DFT results

Al4Li5 (P-3m1, #164), substitutional Pb impurity at the Al site (next to 4 Al and 10 Li), 1 out of 16
functional: DFT-PBEsol
a: 4.462 Å
unit cell dimension c: 8.414 Å
average distance from the dopant site to its 14 nearest neighbors: 2.993 Å
change in cell volume per atom: 2.313 %

SnMn3 (P6_3/mmc, #194)
functional: DFT-PBEsol
a: 5.368 Å
unit cell dimension c: 4.247 Å
mass density: 8.886 g/cc
mean NN distance: 2.493 Å
separation of the closest pair of atoms: 2.428 Å